Calculated properties

Calculations on Ga11Si36C36BiN12 [Cm, monoclinic] with HSE06 yield a calculated fundamental gap including spin–orbit effects of 1.71 eV.

Calculations on In17GaMo3O36 [P1, triclinic] with HSE06 yield a calculated fundamental gap including spin–orbit effects of 3.68 eV, a density of 6.91 g/cm³ and an energy relative to the most stable decomposition products of 45 meV atom⁻¹.

Calculations on YBi23Ge2O40 [P1] with r2SCANh yield a calculated fundamental gap including spin–orbit effects of 3.36 eV, a density of 8.98 g/cm³ and an energy relative to the most stable decomposition products of 12 meV atom⁻¹.

Calculations on Ca7PbNb16O32 [Cm, monoclinic] with r2SCANh yield a calculated fundamental gap including spin–orbit effects of 1.59 eV, a density of 5.84 g/cm³ and an energy relative to the most stable decomposition products of 27 meV atom⁻¹.

With HSEsol, we obtain for In31SbTe32S16 [Cm, monoclinic] a calculated fundamental gap including spin–orbit effects of 1.33 eV, a density of 5.33 g/cm³ and an energy relative to the most stable decomposition products of 52 meV atom⁻¹.

Calculations on Ba7SrSn8O16 [P1, triclinic] with r2SCANh yield a calculated fundamental gap including spin–orbit effects of 2.32 eV, a density of 6.02 g/cm³ and an energy relative to the most stable decomposition products of 104 meV atom⁻¹.

With HSE06, we obtain for Ba16Ag8Sc7AlO32 [I4/mmm, tetragonal] a calculated fundamental gap including spin–orbit effects of 3.12 eV.

With r2SCANh, we obtain for Zr4Mo7TeO32 [P1, triclinic] a calculated fundamental gap including spin–orbit effects of 4.07 eV, a density of 4.88 g/cm³ and an energy relative to the most stable decomposition products of 22 meV atom⁻¹.

Calculations on Al32BiSb15P16 [I-4] with HSEsol yield a calculated fundamental gap including spin–orbit effects of 1.54 eV, a density of 3.65 g/cm³ and an energy relative to the most stable decomposition products of 36 meV atom⁻¹.

Calculations on CuAu31S16 [R-3m, rhombohedral] with B3LYP yield a calculated fundamental gap including spin–orbit effects of 2.91 eV, a density of 8.85 g/cm³ and an energy relative to the most stable decomposition products of 0 meV atom⁻¹.

With r2SCANh, we obtain for Ag8AlRh7S16 [C2/m, monoclinic] a calculated fundamental gap including spin–orbit effects of 1.78 eV, a density of 5.72 g/cm³ and an energy relative to the most stable decomposition products of -1 meV atom⁻¹.

With HSE06, we obtain for Ba16GaAl31O64 [P1, triclinic] a calculated fundamental gap including spin–orbit effects of 5.74 eV.

Calculations on In8As8SeS31 [P1, triclinic] with HSEsol yield a calculated fundamental gap including spin–orbit effects of 2.84 eV, a density of 3.52 g/cm³ and an energy relative to the most stable decomposition products of 76 meV atom⁻¹.

Calculations on AgBi4Cu3W8O32 [P-1, triclinic] with HSE06 yield a calculated fundamental gap including spin–orbit effects of 1.90 eV, a density of 7.95 g/cm³ and an energy relative to the most stable decomposition products of 30 meV atom⁻¹.

With r2SCANh, we obtain for KAg7B24O40 [P1, triclinic] a calculated fundamental gap including spin–orbit effects of 3.76 eV, a density of 4.20 g/cm³ and an energy relative to the most stable decomposition products of 14 meV atom⁻¹.

With r2SCANh, we obtain for Y8Ti4Sn3SiO28 [P2/m] a calculated fundamental gap including spin–orbit effects of 4.35 eV, a density of 5.55 g/cm³ and an energy relative to the most stable decomposition products of 27 meV atom⁻¹.

With r2SCANh, we obtain for Bi15ScZr8O40 [P1] a calculated fundamental gap including spin–orbit effects of 2.87 eV, a density of 8.90 g/cm³ and an energy relative to the most stable decomposition products of 66 meV atom⁻¹.

Calculations on Sc7In24GaS48 [R3, rhombohedral] with r2SCANh yield a calculated fundamental gap including spin–orbit effects of 2.32 eV, a density of 4.46 g/cm³ and an energy relative to the most stable decomposition products of 46 meV atom⁻¹.

With r2SCANh, we obtain for Cu8Ga7SbO16 [C2/m, monoclinic] a calculated fundamental gap including spin–orbit effects of 2.22 eV, a density of 6.27 g/cm³ and an energy relative to the most stable decomposition products of 90 meV atom⁻¹.

With r2SCANh, we obtain for Zn15SnSi8O32 [P1] a calculated fundamental gap including spin–orbit effects of 2.44 eV, a density of 4.31 g/cm³ and an energy relative to the most stable decomposition products of 48 meV atom⁻¹.

Calculations on Sr3ZnGa8(SeO3)16 [P1] with HSE06 yield a calculated fundamental gap including spin–orbit effects of 5.51 eV, a density of 4.60 g/cm³ and an energy relative to the most stable decomposition products of 14 meV atom⁻¹.

Calculations on PbZn7(O2)8 [R-3, rhombohedral] with r2SCANh yield a calculated fundamental gap including spin–orbit effects of 3.63 eV, a density of 6.20 g/cm³ and an energy relative to the most stable decomposition products of 298 meV atom⁻¹.

With r2SCANh, we obtain for Rb16Li7CuAl8H48 [C2/m, monoclinic] a calculated fundamental gap including spin–orbit effects of 2.61 eV, a density of 2.50 g/cm³ and an energy relative to the most stable decomposition products of 9 meV atom⁻¹.

Calculations on YAl7V24O72 [P-1, triclinic] with HSE06 yield a calculated fundamental gap including spin–orbit effects of 3.93 eV.